r2SCAN+D3(BJ) gives TaMoSe4 [Cm] a formation energy of -0.83 eV/atom.

MACE-MPA-0+D3(BJ) (machine-learned potential) gives Al$_3$In$_3$SbP$_3$As$_2$ [Cm] a formation energy of -0.27 eV/atom.

SevenNet-0 (machine-learned potential) gives ordered Sn$_{0.5}$Si$_{0.5}$O$_2$ [P2$_1$2$_1$2] a formation energy of -1.99 eV/atom.

r2SCAN meta-GGA gives 4H-silicon carbide [P6$_3$mc] a formation energy of -0.36 eV/atom. Measurements on SiC (P63mc) find a formation enthalpy of -66.6 kJ/mol (4H).

r2SCAN+D3(BJ) predicts that Al$_3$Ga$_3$P$_2$As$_4$ [P3m1] (remark: doubtful: it includes the strain energy of another functional's geometry) has a formation energy of -0.54 eV/atom.

DFT (PBEsol) predicts that Al$_{12}$MoNb$_2$Ta [Pmmm] has a formation energy of -0.37 eV/atom.

MACE-MPA-0 (machine-learned potential) predicts that Ba2ZrTiO6 [P4/mmm] has a formation energy of -3.29 eV/atom.

DFT (PBE) predicts that PbCdNa$_2$ [F-43m] has a formation energy of -0.16 eV/atom.

DFT (PBE) gives BAl2N3 [Cm] a formation energy of -1.08 eV/atom.

rev-vdW-DF2 predicts that Bi$_2$ZnTe$_4$ [R-3m] has a formation energy of -0.21 eV/atom.

SCAN gives wurtzite Si$_{0.5}$Ge$_{0.5}$ (remark: doubtful: it includes the strain energy of another functional's geometry) a formation energy of 0.05 eV/atom.

r2SCAN meta-GGA predicts that double perovskite BYNO has a formation energy of -3.40 eV/atom.

PBE+D3(BJ) gives TiZrSn$_2$S$_8$ [P2/m] a formation energy of -0.98 eV/atom.

DFT (PBE) predicts that Sr4ZrTi3O12 [Im-3m] has a formation energy of -3.17 eV/atom.

DFT-LDA gives ordered W$_{0.5}$Mo$_{0.5}$S$_2$ [C2/m] (remark: doubtful: it includes the strain energy of another functional's geometry) a formation energy of -1.06 eV/atom.

SevenNet-0 (machine-learned potential) predicts that Cd$_5$MgO$_6$ [P31m] has a formation energy of -1.30 eV/atom.